NaAgNi2V2O8 in P-1, no. 2 / r²SCAN+U+rVV10 / maximum atomic magnetic moment μ_max 1.68 μ_B / spontaneous magnetization 0.00 T / energy change from FM to the most stable non-FM ordering -26 meV per magnetic atom